Q: What does optB88-vdW give for the AgZrMg (110) surface (No. 129) (11.6 Å film)?
A: The theoretical band gap Eg is 0.00 eV.

Task: estimate the PET-OMAD-S (machine-learned potential) result for a neutral missing nitrogen atom in Zr8C4N3O (No. 166) (32-atom cell, from the pure elements).
Answer: defect formation energy 3.48 eV

Task: estimate the r2SCAN-L result for OsPuB4 (No. 65) (remark: not the ground state).
Answer: electronic DOS in a window of about ±0.4 eV centered on the Fermi energy 0.482 states/eV per atom, spin polarization near EF 52.31 % and maximum spin magnetic moment on a single atom 4.487 Bohr magnetons

Q: What does PET-MAD-S 1.6 (machine-learned potential) give for ZrCu2Tl2S4 (No. 12)?
A: The compression modulus is 43 GPa.

Q: What does r2SCAN+D3(BJ) give for SiO2 (P6322)?
A: The theoretical max. energy gap near EF is 6.201 eV and the theoretical E_LUMO − E_HOMO is 6.201 eV.
When SiO2 (phase not stated) is measured, the band gap is 9.0 eV (300 K).

Q: What does GGA-PBEsol give for the (110) surface of BaAu2 (I41/amd) (9.4 Å film)?
A: The surface formation energy is 0.55 J m-2.

Task: estimate the GGA-PBEsol result for copper-site hafnium in 3R beta-CuCNS (1 in 8) (remark: doubtful: two programs disagree under PBEsol).
Answer: maximum spin magnetic moment on a single atom 0.996 Bohr magnetons

Task: estimate the GGA-PBEsol result for the (100) surface of In2TeS4 (I4/m) (14.5 Å film).
Answer: valence band maximum below the vacuum level 6.04 eV

Task: estimate the rVV10 result for copper-site chromium in CuSiO3 (No. 51) (1 in 6) (remark: not the ground state).
Answer: net spin magnetic moment per cell 7 Bohr magnetons and maximum spin magnetic moment on a single atom 2.460 Bohr magnetons

Q: What does r2SCAN meta-GGA give for a neutral missing fluorine atom in matlockite-type BaFCl (24-atom cell, from the pure elements)?
A: The defect formation energy is 6.71 eV.

Q: What does MACE-MPA-0 (machine-learned potential) give for Y2SnN (R-3m)?
A: The compression modulus is 75 GPa.

Task: estimate the r2SCAN+rVV10 result for selenium-site bismuth (site 3 of 5) in ZnCd7Se5Te3 (No. 156) (1 in 15) (remark: doubtful).
Answer: theoretical max. energy gap near EF 0.322 eV